DFT results

At the HISS level, CsMg₄PAs₂ [P4/mmm] shows a lowest optical phonon at the zone centre (negative if imaginary) of 38.55 cm⁻¹.
At the DFT-PBEsol level, Co6Zn3Si2Ge [Cmmm] (+2% biaxial strain in the (001) plane, other dimensions held) shows a lowest optical phonon at the zone centre (negative if imaginary) of 120.4 cm⁻¹.
At the DFT-r2SCAN level, Ta₂CO [P4/mmm] (using the Zr₂CO cell parameters) shows a lowest optical phonon at the zone centre (negative if imaginary) of -235.8 cm⁻¹.
At the DFT-PBEsol level, In₂Te [R3̄m] (pressurized to 2 GPa) shows a lowest optical phonon at the zone centre (negative if imaginary) of 51.02 cm⁻¹.